Ti3Co (Pm-3m, no. 221) by DFT (PBEsol) (remark: doubtful: the cell and its end members may not have kept one structure) → mixing energy relative to Ti and Co in the Fm-3m structure -69.63 meV atom⁻¹